DFT results

* InAlSb2 (space group Cm), on the lattice of InGaSb2: PBE average nearest-neighbor distance 2.861 Å, average Al-site bond length (5 nearest neighbors) 2.902 Å